Computed values

NiAs-type ScTe (space group P63/mmc), neutral Sc vacancy by r2SCAN+rVV10 → change of the net moment by a vacancy 0.00 μB
ScRhSi2 (space group Pnma) by r2SCAN+rVV10 → bulk modulus 154 GPa
La3RuTl (space group No. 62) by r²SCAN → shear modulus 18 GPa, Young's modulus 49 GPa
Y6SeO12 (space group R-3) by r²SCAN → energy of formation -3.24 eV per atom
Cu2Ga2Te3Se (space group C2) by HSE06+D3 → calculated band gap 1.51 eV
Cu16Zn7Sn8VS32 (space group No. 1) by r²SCAN → energy of formation -0.57 eV per atom
AgS2 (space group No. 14) by r2SCAN+rVV10 → bulk modulus 21 GPa
Ba3AlO5 (110) (space group No. 140) by r²SCAN → surface energy 0.71 J/m²